{"compound": "adsorbed SiH₂ on bare W(110)", "system": "non-dissociative adsorption, θ = 0.88 nm⁻²", "method": "r2SCAN+rVV10", "remark": "at best metastable, as a reacted form is lower in r2SCAN+rVV10", "shortest adsorbate–surface Si–W distance [Å]": 2.46, "shortest adsorbate–surface H–W distance [Å]": 1.81, "largest Δr(Si–H) upon adsorption [Å]": 0.211}